DFT results

rev-vdW-DF2 predicts that Sb2Ga2SSe5 in Cm, No. 8 has a V/N of 24.6 A^3/atom.

v2-sregTM gives TaNbMn2Cr2 in Imm2 a mean density of states in a window of roughly ±0.2 eV centred on EF of 1.084 states/eV per atom, a spin polarisation of the electronic states near the Fermi level of 22.45 % and a max. atomic spin moment ms of 1.368 μ_B.

PBEsol predicts that Al3Co2Fe in P4/mmm, No. 123 has a magnetization M of 0.06 Bohr magnetons per atom.

r²SCAN predicts that IrPb2O4 in I4/mmm, No. 139 has a V/N of 14.3 A^3/atom.

r2SCAN-L predicts that NiLiRb2F6 in Fm-3m, No. 225 (ferromagnetic (111) planes stacked antiferromagnetically) has a magnetization M of 0.00 Bohr magnetons per atom.

LDA gives RhNi3 in Pmmn (remark: doubtful: it includes the strain energy of another functional's geometry) an E_f of 0.06 eV/atom.

PBEsol predicts that Pd2PuSi2 in I4/mmm, No. 139 (+2.4% (110) biaxial strain) has a perpendicular strain ε⊥ along the (110) normal of -2.782 %.

PET-OMat-S (machine-learned potential) gives Ga2Ca2O5 in Ima2, No. 46 (+2% (001) biaxial strain) a strain energy per atom of 7.505 meV atom⁻¹ and a mean in-plane normal stress in the tension-positive convention of 4.682 GPa.